Computed values

r²SCAN gives the (11-20) facet of ordered Hg0.4Zn0.6Se0.6Te0.4 (R3m) (d_slab = 6.3 Å) a calculated band gap of 1.57 eV.
r²SCAN gives the (010) facet of MgHgZnS3 (Imm2) (d_slab = 4.0 Å) a surface energy of 0.38 J/m2.